Computed values

According to HSE06, In4NP3 [R3m] (+1% biaxial strain in the (0001) plane) has a strain energy of 2.130 meV per atom and a mean biaxial stress (tension positive) of 1.469 GPa.
At the HSE06 level, Zn2Si [#225] shows a DOS within ~0.2 eV of E_F of 0.167 states/eV per atom, an average band velocity magnitude at E_F of 10.47 10⁵ m/s, a G_Hill of 33.91 GPa, a Young's modulus E in the Hill approximation of 88.57 GPa, a c11 of 108.7 GPa and a c12 of 59.77 GPa.
At the r²SCAN+D3(BJ) level, Bi4LuYLi6 [#12] shows a volume of 21.7 Å³/atom.
According to r²SCAN, PtNiO3 [#148] has a maximum atom-resolved spin moment of 1.622 μB.